{"compound": "YZrB4", "space_group": "P6/mmm", "system": "neutral vacant boron site, supercell size: 24 atoms", "method": "r²SCAN", "mean radial displacement of the defect's first coordination shell (positive outward) [angstrom]": 0.192, "largest displacement of a host atom [angstrom]": 0.192}
{"compound": "Co4GaSe8", "space_group": "F-43m", "method": "BLYP", "average DOS within approximately ±0.4 eV of the Fermi level [states/eV per atom]": 0.614}
{"compound": "D019 WIr3", "space_group": "P63/mmc", "system": "Zn substituting for Ir, 1 in 18", "method": "r2SCAN+D3(BJ)-ATM", "ΔE_sub [eV]": 0.89}
{"compound": "CuHg2GaS4", "space_group": "I-4", "method": "PBEsol", "K0 [GPa]": 72}
{"compound": "Hf4ZnAlN2", "space_group": "P-6m2", "method": "HSE06", "calculated E_gap [eV]": 0.00}
{"compound": "MgGa2GeN4", "space_group": "I-42m", "method": "HSE06", "calculated largest spacing between adjacent energy levels near the Fermi level [eV]": 3.432, "calculated energy separation between the highest filled and lowest empty states [eV]": 3.432}
{"compound": "K2NaCrH6", "space_group": "Fm-3m", "system": "(110) surface, 11.4 Å film", "method": "PBEsol", "EA [eV]": 2.43}
{"compound": "K2NiBr5", "space_group": "I4mm", "system": "neutral vacant nickel site, 32-atom supercell, referenced to the pure elements", "method": "PBEsol", "ΔEf [eV]": 1.75}
{"compound": "Rb2VCl3F(100) slab", "space_group": "Immm", "system": "8.4 Å thin film", "method": "HSE06", "remark": "not the ground state", "EA [eV]": 1.22}
{"compound": "Cu2Al3", "space_group": "P-3m1", "system": "Ir substituting for Cu, 1 in 12", "method": "r²SCAN", "average DOS within approximately ±0.4 eV of the Fermi level [states/eV per atom]": 0.243}
{"compound": "ordered Ge0.375Sn0.375Si0.25", "space_group": "Cm", "method": "r²SCAN", "formation energy [eV atom⁻¹]": 0.07}
{"compound": "ZrSnSe4", "space_group": "P21/m", "system": "atomically thin sheet, thickness 1 layer", "method": "TASK", "ionization potential [eV]": 6.29}